Calculated properties

Compound & Case & Theory & Remark & Result \\
\hline
amorphous In-Ga-Zn oxide (In:Ga:Zn = 2:1:2) & Ga atom (bonded to 5 O; 3.90 Å from the defect) at an O vacancy holding two H (charge +2; as one H on metal and a hydroxyl; the missing O was bonded to 2 In and 1 Zn; nearest metals In at 1.8 Å, Zn at 2.5 Å, Zn at 2.7 Å, In at 2.8 Å and Zn at 3.2 Å) & HSE06 on r2SCAN geometries & such values missed their lab check; a learned potential made the glass; the structure isn't a minimum in HSE06; includes a lasting rearrangement of the glass & ⁷¹Ga quadrupolar coupling constant C_Q -18.0 MHz \\
F at a subsurface interstitial site of the Al/Co-terminated CoAl(110) surface & F coverage 4.4 atoms/nm² (3 per cell), most weakly bound atom at its most stable subsurface site within 2.15 Å of the surface, the rest staying adsorbed & r2SCAN+rVV10 on rescaled rev-vdW-DF2 geometries & the same calculation in rev-vdW-DF2 missed its lab check on pure metals; the slab may have a lower magnetic state & energy referenced to fluorine adsorbed on the surface 4.79 eV \\
4H-carborundum & Mg$_\text{Si}$–Cl$_\text{C}$ complex, 4H polytype, charge 0, spin 1/2, on the hexagonal site of C and the quasi-cubic site of Si, about C1 symmetry, nucleus: C with 4 Si at 1.88 to 1.90 Å, 4.39 Å from the atom with the most spin & HSE06 & - & smallest-magnitude principal value of the ¹³C hyperfine tensor 22.5 MHz; ¹³C hyperfine tensor eigenvalue with the second-largest absolute value 22.6 MHz; largest-magnitude principal component of the carbon-13 HFC tensor 27.1 MHz; core contribution to A$_{iso}$(¹³C) -1.04 MHz \\
β-gallia & point defect S$_\text{O}$, 3-fold Ga-coordinated O site, mean distance 1.91 Å, total magnetic moment 1 μB for q = +3 and 0 μB for q = +2 & r2SCAN & one charge is never the lowest (negative U); one charge would lose its carrier to a band; such values missed their lab check & ħΩ (charge +3, +3/+2 configuration coordinate) 27 meV; lattice relaxation energy in charge state +2, starting from the relaxed structure of charge state +3 1.06 eV; mean number of phonons emitted (Huang–Rhys factor) on relaxing in charge state +2 from the charge +3 geometry 29; ħΩ (charge +2, +3/+2 configuration coordinate) 30 meV; spectral width of the emission at T = 0 K (e⁻ capture, initial q = +3) 0.52 eV \\
oxygen vacancy near the HfO$_2$/GaN(0001) interface & 3.0 Å into the amorphous HfO2 from interface 1, the Ga face, (0001), of GaN against HfO2, total charge +1, reaction: H in the O vacancy → the vacancy + H on a nearby anion & r2SCAN + transition-state theory with a kT/h prefactor & one path at one site in one model; not checked against measurements & common logarithm of the forward rate coefficient in s⁻¹, with zero-point correction, at 125 °C -25.2; common logarithm of the forward rate coefficient in s⁻¹, with zero-point correction, at 400 °C -9.4 \\
α-cristobalite SiO$_2$(101) slab bearing 4.9 single silanols (≡Si-OH) per square nanometer of surface & band of the Si-O stretch of OH bonded to Si (mixed with the motion of the slab's own bonds; bend of OH bonded to Hf and Si; 5 modes per cell) at the reacting site after the step O-H* + Hf(OMe)4 → O-Hf(OMe)3* + MeOH, cell area 1.6 nm² & PBEsol & not checked against measurements; the product may have lower forms & IR intensity per cell with the field normal to the surface 250 km/mol \\
Ga-Zn-O in the amorphous phase (Ga:Zn at. ratio 1:1) & O atom (bonded to 2 Ga and 1 Zn; 3.51 Å from the defect) at interstitial H (charge +1; as a hydroxyl; nearest metals Zn at 2.5 Å, Ga at 2.5 Å, Ga at 2.5 Å, Ga at 2.6 Å and Zn at 2.8 Å) & LAK on r2SCAN geometries & such values missed their lab check; a learned potential made the glass; includes a lasting rearrangement of the glass & NQCC C_Q for ¹⁷O 4.90 MHz \\
cubic SrTiO$_3$:La (Pm-3m) with La_Sr on 3.7% of Sr sites, 6.2×10²⁰ cm⁻³ & neutral dopants arranged periodically, fixed undoped r2SCAN cell, without spin-orbit interaction & LAK on r2SCAN geometries & not checked against measurements & calculated band gap of the pristine host 2.488 eV \\